Computed values

We ran r2SCAN+rVV10 on GaInMgTe2Se2 (C2, no. 5) and found that its net moment is 0.00 μB per atom.
We ran r2SCAN+D4 on bismuthinite (Bi2S3) (Pnma) and found that its net moment is 0.00 μB per atom.
We ran r2SCAN meta-GGA on BaMo3N6 (barium molybdenum nitride) (P-62m, no. 189) (remark: the magnetic order is undecided) and found that its net moment is 0.00 μB per atom.
We ran r2SCAN+U on Fe5O6 (P21/c) and found that its net moment is 0.00 μB per atom.
When CuAc2SbSe5 (Pnma, no. 62) is calculated with r2SCAN+rVV10, the net moment is 0.00 μB per atom.
When the Na-Rh-Ga compound NaRh3Ga2 (P6/mmm, no. 191) is calculated with r2SCAN meta-GGA, the net moment is 0.00 μB per atom.
When CdBa2AsP (Cmc2_1, no. 36) is calculated with r2SCAN+rVV10, the net moment is 0.00 μB per atom.
When YCu3O6 (C2/c) is calculated with r2SCAN+U, the net moment is 0.00 μB per atom.
When Ba2AgReN4 (barium silver rhenium nitride) (P2_1/m, no. 11) is calculated with r2SCAN meta-GGA, the net moment is 0.00 μB per atom.
When LaAlS3 (lanthanum aluminum sulfide) (Pnma, no. 62) is calculated with r2SCAN meta-GGA, the net moment is 0.00 μB per atom.
When Sc18O4N13H (P4/mmm, no. 123) is calculated with r2SCAN meta-GGA, the net moment is 0.00 μB per atom.
We ran HSE06+D3 on HgInAlTe4 (mercury indium aluminum telluride) (I-4, no. 82) and found that its net moment is 0.00 μB per atom.
When Ti2WO6 (titanium tungsten oxide) (P-31m, no. 162) is calculated with r2SCAN+U, the net moment is 0.22 μB per atom.
When ReAlSi (rhenium aluminum silicide) (I4mm, no. 107) is calculated with r2SCAN meta-GGA, the net moment is 0.00 μB per atom.
When Ni8FeMgHo6Sb8 (F-43m, no. 216) is calculated with r2SCAN meta-GGA (remark: 4f moments left out; the magnetic order is undecided), the net moment is 0.00 μB per atom.
We ran HSEsol on KVWO6 (potassium vanadium tungsten oxide) (Cc, no. 9) and found that its net moment is 0.00 μB per atom.